Task: estimate the r2SCAN meta-GGA result for an O atom (bonded to 1 In, 1 Ga and 1 Zn; 1.62 Å from the defect) at interstitial H (charge -1; as a hydroxyl; nearest metals Ga at 2.3 Å, Zn at 2.4 Å, Zn at 2.7 Å, Ga at 2.8 Å and In at 2.9 Å) in a-InGaZnO4 at a low density of 5.53 g/cm³ (remark: not checked against measurements; a learned potential made the glass; metals trap two of the electrons, and in HSE06 such forms are almost never as stable as charge +1; without the cell's charged background, about 0.2 eV higher per unit of positive charge; with the core hole its sign may differ).
Answer: initial-state oxygen 1s core-electron binding energy minus its mean value in the film without defects 0.30 eV and initial-state contribution to the O 1s binding energy shift, referenced to the same atom with no defect present 0.40 eV